Calculated properties

HSE06 (partly with r2SCAN force constants) + T-matrix and Boltzmann transport gives a Sn$_{C}$ center in 3C-silicon carbide [F$\bar{4}$3m] (charge state +3, 3 unpaired electrons, free-carrier scattering neglected, defect concentration 1 × 10²⁰ cm⁻³) (remark: the same calculation in r2SCAN missed its lab check on dopants that give free carriers; leaves out scattering by the defect's spin or reorientation; from a small supercell, whose images affect the defect strongly) an average phonon-defect scattering rate at 2 THz due to the mass difference only of 1.2 ns⁻¹, an average phonon-defect scattering rate at 3 THz due to the mass difference only of 10 ns⁻¹, an average phonon-defect scattering rate at 4 THz due to the mass difference only of 79 ns⁻¹, an average phonon-defect scattering rate at 6 THz due to the mass difference only of 300 ns⁻¹, an average phonon-defect scattering rate at 8 THz due to the mass difference only of 83 ns⁻¹ and an average phonon-defect scattering rate at 12 THz due to the mass difference only of 72 ns⁻¹.
r2SCAN + T-matrix and Boltzmann transport predicts that a N$_{Sb}$ center in AlSb (aluminum antimonide) (q = -1, 1 unpaired spin, defect density 1e20 cm⁻³, without phonon-carrier scattering) (remark: this method missed its lab check on dopants that give free carriers; leaves out scattering by the defect's spin or reorientation) has an average phonon-defect scattering rate at 0.5 THz due to the mass difference only of 0.050 ns⁻¹, an average phonon-defect scattering rate at 1 THz due to the mass difference only of 0.79 ns⁻¹, an average phonon-defect scattering rate at 1.5 THz due to the mass difference only of 4.6 ns⁻¹, an average phonon-defect scattering rate at 2 THz due to the mass difference only of 17 ns⁻¹ and an average phonon-defect scattering rate at 3 THz due to the mass difference only of 78 ns⁻¹.